mTASK run on monoclinic ordered In0.5Ga0.5S0.25Se0.75 (Pm), two-dimensional structure, 1 layer finished: electron effective mass = 0.26 m_e
HSE06 run on Pd3Se (Cmcm), (100) surface, 11.5 Å film finished: E_vac − EF = 4.29 eV
PBEsol run on La6CN2 (P-1), (110) surface, 6.2 Å film finished: E_surf = 0.85 J/m²
r²SCAN+SOC run on CuBi, substitutional In impurity at the Bi site (In_Bi) (11-fold site) in a sheet, 1 in 16 (remark: doubtful) finished: E_vac − EF = 3.86 eV
vdW-DF2 run on rhombohedral CaMg2LaAg4 (R-3m), neutral antisite Ag on the Ca sublattice (Ag_Ca), 32-atom cell, from the pure elements (remark: doubtful: it includes the strain energy of another functional's geometry) finished: energy of formation = 1.24 eV
r2SCAN run on monoclinic BaCoTe2O8 (1 0 0) (C2/m), 4.2 Å film finished: max. atomic spin moment ms = 0.753 Bohr magnetons
r²SCAN-L run on orthorhombic Cu2ZnAlTe4 (Fmm2) finished: density of states N(E) averaged over approximately EF ± 0.4 eV = 0.469 states/eV per atom
r2SCAN run on monoclinic U2SbAsSe2 (P21/m) finished: net magnetic moment μ = 0.91 μ_B/atom
HSE12s run on trigonal KCaBiI6 (11-20) (P312), 7.9 Å film finished: calculated minimum direct band gap = 3.085 eV
HSE06 run on monoclinic La2Pd2Cu (C2/m), substitutional Ag impurity at the Cu site (Ag_Cu), 1 in 6 (remark: doubtful: it includes the strain energy of another functional's geometry) finished: energy of substitution = -0.16 eV
r²SCAN+rVV10 run on NbW3Se4Te4 (P3m1), neutral W-on-Se antisite (site 2 of 4), 36-atom cell, from the pure elements finished: energy of formation = 5.40 eV
PBEsol run on TmVO4 (I41/amd), (110) surface, 7.5 Å film finished: E_surf = 0.80 J/m²
optB88-vdW run on TiV2NbO8 (Pm) finished: volume = 17.2 Å3/atom
PET-OMAD-S (machine-learned potential) run on trigonal BeZn2SeTe2 (P3m1) finished: bulk modulus = 55 GPa
HSE06 run on orthorhombic BaMgS2 (1 0 0) (Pnma), 3.6 Å film finished: VBM depth below vacuum = 5.33 eV
optB88-vdW run on MgZn3Se3Te (P3m1), Bi substituting for Te, 1 in 4 (remark: doubtful: it includes the strain energy of another functional's geometry) finished: energy of substitution = 1.78 eV
MACE-MPA-0 (machine-learned potential) run on tetragonal Y4Ag (I4/m), substitutional Au impurity at the Ag site (Au_Ag), 1 in 5 finished: energy of substitution = -1.08 eV
PBEsol run on tetragonal Sr2Cu4ZnSi3 (P-4m2) finished: density of states N(E) averaged over approximately EF ± 0.4 eV = 0.421 states/eV per atom
v2-sregTM run on Cu3SbSe4 (P-43m) finished: density of states N(E) averaged over approximately EF ± 0.4 eV = 0.421 states/eV per atom
WC run on tetragonal NbNi2Al3 (P4/mmm) finished: bulk modulus = 164 GPa
PBEsol run on TiWRu3Co3 (P4mm), neutral Ti vacancy, 32-atom cell finished: density of states N(E) averaged over approximately EF ± 0.4 eV = 1.214 states/eV per atom
r2SCAN run on Cu7Al6 (R-3m), (10-11) surface, 12.4 Å film finished: density of states N(E) averaged over approximately EF ± 0.2 eV = 0.265 states/eV per atom
PBEsol run on tetragonal CaCu4Sb2 (P42/mnm) finished: volume = 17.6 Å3/atom
mBEEF run on orthorhombic Hg3Se2Te (Pmm2) finished: calculated HOMO-LUMO gap = 0.000 eV
HSE06 run on cubic WAl12 (Im-3), substitutional Si impurity at the Al site (Si_Al), 1 in 24 (remark: doubtful) finished: energy of substitution = 0.22 eV
PBEsol run on tetragonal NbMoNi2Al4 (P-4m2), neutral vacant Mo site (Va_Mo), 32-atom cell, from the pure elements finished: energy of formation = 0.73 eV
r²SCAN+SOC run on orthorhombic MoIr2 (1 0 0) (Pnma), 7.1 Å film finished: density of states N(E) averaged over approximately EF ± 0.2 eV = 1.032 states/eV per atom
SevenNet-l3i5+D3(BJ) (machine-learned potential) run on Cs2AgCoI6 (P-3m1) finished: Hill-averaged shear modulus GH = 3.33 GPa, Young's modulus (Voigt–Reuss–Hill average) = 9.19 GPa, c11 = 24.74 GPa, c12 = 11.85 GPa, c13 = 6.44 GPa, c33 = 19.27 GPa
LDA run on orthorhombic TiWSi (0 0 1) (Pnma), 8.0 Å film finished: calculated energy band gap = 0.00 eV
PBEsol run on Cs2Ga3 (Fmmm), neutral Cs vacancy (18-fold site), 30-atom cell finished: calculated HOMO-LUMO gap = 0.000 eV
r2SCAN run on hexagonal YAuSi (11-20) (P-6m2), 8.5 Å film finished: E_surf = 1.51 J/m²
PBEsol run on Cu4Ge (P4/nbm) finished: volume = 13.2 Å3/atom